InGaZnO4 (space group P2/m), interstitial F, Ga and Zn ordered in rows, charge -1, atom: Zn with 5 O at 1.99 to 2.30 Å and 1 F at 2.02 Å, 2.0 Å from the defect
functional: PBEsol ΔSCF on r2SCAN geometries
remark: such values missed their lab check, which had only other elements
Zn 2p core-electron binding energy shift (ΔCEBE) relative to the pristine lattice: -0.48 eV